1. Pb2SeS (space group P4/mmm): PBEsol bulk modulus K 57 GPa
2. SiGe2N4 (space group P2_1/m, No. 11): HSE06 theoretical widest gap in the density of states around E_F 4.341 eV, theoretical occupied-unoccupied gap 4.341 eV
3. PtNi6 (space group C2/m), (100) surface, 5.0 Å film: MEAM (force field) surface energy γ 1.7 J m-2
4. NbS2 (space group P6_3/mmc, No. 194), neutral S monovacancy (VS), periodic cell with 24 atoms: PBE+D3(BJ) (remark: doubtful) density of states within about 0.4 eV of the Fermi energy 0.558 states/eV per atom